Pt₃Si/4H-SiC (0001) stack
functional: r2SCAN meta-GGA
interface energy: 0.38 J/m²

gadolinium/silicon (111) stack
functional: r2SCAN meta-GGA
interface energy: -1.72 J/m²

Nb3Ga on AlSb(110)
functional: r2SCAN meta-GGA
interface energy: 0.77 J/m²

chromium diphosphide/gallium nitride (101̄0) stack
functional: r2SCAN meta-GGA
interface energy: 1.69 J/m²

Nb on AlAs(110)
functional: r2SCAN meta-GGA
interface energy: 0.61 J/m²

Hf₅Ge₃/SiGe (110) stack
functional: r2SCAN meta-GGA
interface energy: 0.78 J/m²

YGa/gallium nitride (101̄0) stack
functional: r2SCAN meta-GGA
interface energy: 0.63 J/m²

dimolybdenum carbide/SiGe (110) stack
functional: r2SCAN meta-GGA
interface energy: 1.09 J/m²

ScPt on ZnO(000-1)
functional: r2SCAN meta-GGA
interface energy: -3.84 J/m²

AuSn/α-Ga₂O₃ (0001) stack
functional: r2SCAN meta-GGA
interface energy: 1.12 J/m²

Sc₃CoC₄/aluminum antimonide (001) stack
functional: r2SCAN meta-GGA
interface energy: 0.25 J/m²

ScGa/4H-SiC (0001) stack
functional: r2SCAN meta-GGA
interface energy: 1.31 J/m²

RhSb/silicon (111) stack
functional: r2SCAN meta-GGA
interface energy: -0.09 J/m²

vanadium disilicide/silicon (111) stack, with segregated Mg
functional: r2SCAN meta-GGA
interface energy: 1.86 J/m²

YPb₃/silicon (111) stack
functional: r2SCAN meta-GGA
interface energy: 0.13 J/m²

tungsten disilicide/aluminum antimonide (001) stack
functional: r2SCAN meta-GGA
interface energy: 2.15 J/m²